First-principles data

formula  symmetry  theory  free-ion μ_eff of the f ion at 300 K [Bohr magnetons]
Ti2NpO6  C2/m, monoclinic  the free ion's multiplets  3.8
TmNaTe2  R-3m, rhombohedral  the free ion's multiplets  7.6